Simulation summary

Crystal; Symmetry; Method; Result
In7GaP5As3; P3m1, trigonal; HSE06 hybrid DFT; calculated smallest direct gap 0.891 eV
Sn2SeTe; Pmn2_1, orthorhombic; GLLB-SC; calculated band gap 0.87 eV